r2SCAN meta-GGA predicts that CsRb2CrF6 (Fm-3m) has a largest spin moment on one atom of 2.547 μB.

DFT (PBEsol) predicts that neutral O_i in Ba2SrV2O8 (R-3m) (26-atom supercell, elemental reference states) has a formation energy of 3.32 eV.

DFT (PBEsol) gives Cr_Mo in MoSiC2 (P-4m2) (Cr doping level: 25%) a lattice constant a of 3.116 Å, a lattice constant c of 4.713 Å, a mean distance from the doped site to its 4 nearest neighbours of 1.992 Å and a change in volume per atom of -1.578 %.

optPBE-vdW predicts that S_O (next to 1 Nb) in ZrNbO4F (P222_1) (1/16 substitution) (remark: doubtful: it includes the strain energy of another functional's geometry) has a substitution energy of 3.50 eV.

r2SCAN+SOC predicts that neutral H_i in Zr6AuBi2 (P31m) (27 atoms per supercell) has a density of states within about 0.4 eV of the Fermi level of 0.620 states/eV per atom.

optB88-vdW gives neutral Vac_Al (site 1 of 2) in LaFeAl2O6 (R3) (40-atom supercell, elemental reference states) (remark: not the ground state; doubtful: it includes the strain energy of another functional's geometry) a formation energy of 8.41 eV.

HSE06 hybrid DFT predicts that a (11-20)-oriented Ba2Pt6SiAs surface (R-3m) (thickness t = 6.7 Å) (remark: doubtful: it includes the strain energy of another functional's geometry) has a surface energy of 0.88 J/m2.

mBEEF gives Cu_Ru in Ru2Al3 (I4/mmm) (1/10 substitution) (remark: doubtful: it includes the strain energy of another functional's geometry) a substitution energy of 1.44 eV.